Calculated properties

tetragonal CaY3Ag4 (space group P4/mmm), neutral Ag-on-Y antisite (site 2 of 3), 32-atom cell, chemical potentials of the pure elements / r²SCAN+rVV10 / formation energy: 1.1 eV
HgZn3S3Se (space group R3m), neutral Zn-on-Hg antisite, 32-atom cell, from the pure elements / r²SCAN+rVV10+SOC (remark: doubtful: it includes the strain energy of another functional's geometry) / formation energy: -1.4 eV
hexagonal ZnIn2S4 (space group P63mc), neutral S vacancy (next to 3 In and 1 Zn), 42-atom cell, chemical potentials of the pure elements / rev-vdW-DF2 / formation energy: 1.8 eV
monoclinic Ga4N3As (space group Pm), neutral Ga-on-As antisite, 32-atom cell, chemical potentials of the pure elements / r²SCAN+D4+SOC (remark: doubtful: it includes the strain energy of another functional's geometry) / formation energy: 0.8 eV
cubic SrCu7O12 (space group Im-3), neutral Cu vacancy (4-fold site), 40-atom cell, chemical potentials of the pure elements / r²SCAN+D3(BJ) / formation energy: 6.0 eV
trigonal HfSnS4 (space group P3m1), neutral S vacancy (site 4 of 8), 48-atom cell, chemical potentials of the pure elements / PET-MAD-S 1.6+D3(BJ) (machine-learned potential) / formation energy: 2.2 eV
tetragonal V3Ta2NbC6 (space group P4mm), neutral vanadium vacancy (site 3 of 3), 48-atom cell, chemical potentials of the pure elements / PET-MAD-S 1.6 (machine-learned potential) / formation energy: 4.0 eV
HgSe, neutral Hg vacancy in a sheet, supercell of 32 atoms, under mercury-rich conditions / DFT-r2SCAN / formation energy: 1.2 eV